PtTe2 in Pa-3, neutral Te vacancy, 24-atom cell, Pt-rich | r2SCAN (remark: doubtful) | defect formation energy: 0.94 eV
InGa₃Al₄N₈ in P1, #1, neutral indium self-interstitial, 32-atom supercell, referenced to the pure elements | BLYP (remark: doubtful: it includes the strain energy of another functional's geometry) | defect formation energy: 12.21 eV
MgLaCoAl2 in P4/mmm, neutral Al-on-La antisite, 30-atom cell, from the pure elements | r2SCAN | defect formation energy: 2.69 eV
Li₂LaYTe₄ in P2/m, #10, neutral yttrium-on-lithium antisite defect (site 1 of 2), 32-atom supercell, referenced to the pure elements | HSE06 (remark: doubtful: it includes the strain energy of another functional's geometry) | defect formation energy: -0.26 eV
LaAlGeO₅ in C2/c, #15, neutral oxygen vacancy (next to 2 Al), 32-atom supercell, referenced to the pure elements | HSE06 | defect formation energy: 6.76 eV
Ba₂Sr₈Mg in P4/mmm, #123, neutral barium vacancy, 33-atom supercell, referenced to the pure elements | HSE06 (remark: doubtful: it includes the strain energy of another functional's geometry) | defect formation energy: 1.04 eV
Nb₂MoCN₂ in P3m1, #156, neutral carbon vacancy, 24-atom supercell, referenced to the pure elements | r2SCAN | defect formation energy: 2.99 eV
Hf₄NiAl in I422, #97, neutral hafnium-on-nickel antisite defect, 24-atom supercell, referenced to the pure elements | MACE-MPA-0 (machine-learned potential) | defect formation energy: 2.24 eV
W₅Mo₃ in P4/mmm, #123, neutral tungsten vacancy (site 2 of 3), Mo-rich environment, 32 atoms per supercell | HSE06 (remark: doubtful: it includes the strain energy of another functional's geometry) | defect formation energy: 4.15 eV
Zr₆FeAl₂ in P6̄2m, #189, neutral aluminum-on-zirconium antisite defect (14-fold site), 27-atom supercell, referenced to the pure elements | PET-OMat-S (machine-learned potential) | defect formation energy: -0.23 eV
La6Bi3SbTe2 in C2/m, neutral Bi vacancy (site 2 of 2), 36-atom cell, from the pure elements | r2SCAN+D3(BJ) (remark: doubtful: it includes the strain energy of another functional's geometry) | defect formation energy: 3.91 eV
Sn₄Ge₉Si₃ in P1, #1, neutral germanium vacancy (site 3 of 9), 32-atom supercell, referenced to the pure elements | r2SCAN (remark: doubtful) | defect formation energy: 1.69 eV
Sr4PbO5 in I4, neutral Pb-on-Sr antisite, 30-atom cell, from the pure elements | r2SCAN | defect formation energy: 3.79 eV
BaPt₂Al₂ in P4/nmm, #129, neutral aluminum-on-platinum antisite defect (5-fold site), 30-atom supercell, referenced to the pure elements | HSE06 (remark: doubtful: it includes the strain energy of another functional's geometry) | defect formation energy: 2.08 eV
ScNi2Au in P4/mmm, neutral Sc-on-Au antisite, 32-atom cell, from the pure elements | HSE06 (remark: doubtful: it includes the strain energy of another functional's geometry) | defect formation energy: 1.16 eV
Sr₈AuAs₅ in I4̄, #82, neutral carbon at an interstitial site, 28-atom supercell, referenced to the pure elements | r2SCAN | defect formation energy: 3.28 eV